alpha-Al2O3 (No. 167), antimony substitutional on aluminum, charge -3, spin 1/2, about C1 symmetry, nucleus: O with 4 Al at 1.86 to 2.06 Å, 2.92 Å from the atom with the most spin by HSE (remark: this charge is never the stable one) => isotropic hyperfine parameter a for ¹⁷O -40.8 MHz, anisotropic ¹⁷O hyperfine coupling constant b (A∥ = a + 2b) -6.03 MHz, ¹⁷O nuclear quadrupole coupling e²Qq/h 3.42 MHz, quadrupolar asymmetry parameter η_Q 0.52, atomic spin population (Voronoi partitioning) 0.045 electrons, s-orbital spin population in the atom's PAW sphere 0.004 electrons